Simulation summary

Task: estimate the DFT (r2SCAN) result for Zn2Cd2S2SeTe (space group Pm).
Answer: CBM effective mass 0.14 mₑ